r²SCAN gives C14 ScFe2 (P63/mmc) a L* (CIELAB colour) of 80, an a* value of 0.00, a CIE 1976 b* coordinate of 4 and a chroma C* of 4. r²SCAN gives Pd<sub>2</sub>Cu<sub>3</sub>Ag (P4/mmm) a L* (CIELAB colour) of 83, an a* value of 0.00, a CIE 1976 b* coordinate of 6 and a chroma C* of 6. r²SCAN gives Sr<sub>2</sub>Au<sub>3</sub>In<sub>6</sub> (P-62m) a L* (CIELAB colour) of 81, an a* value of 0.00, a CIE 1976 b* coordinate of 1 and a chroma C* of 1. r²SCAN predicts that EuNiAl<sub>4</sub>Si<sub>2</sub> (P4/mmm) has a L* (CIELAB colour) of 77, an a* value of -1, a CIE 1976 b* coordinate of -2 and a chroma C* of 2. r²SCAN predicts that La<sub>8</sub>RuAu<sub>2</sub> (C2/m) has a L* (CIELAB colour) of 83, an a* value of 0.00, a CIE 1976 b* coordinate of 4 and a chroma C* of 4. r²SCAN gives RhGa<sub>2</sub> (Pnma) a L* (CIELAB colour) of 75, an a* value of 1, a CIE 1976 b* coordinate of -2 and a chroma C* of 2. r²SCAN gives La<sub>3</sub>Mg<sub>2</sub>Pt<sub>3</sub> (P6<sub>3</sub>/mcm) a L* (CIELAB colour) of 75, an a* value of 6, a CIE 1976 b* coordinate of 10 and a chroma C* of 11. r²SCAN gives Ca2IrPtSn4 (Amm2) a L* (CIELAB colour) of 76, an a* value of -2, a CIE 1976 b* coordinate of 1 and a chroma C* of 2.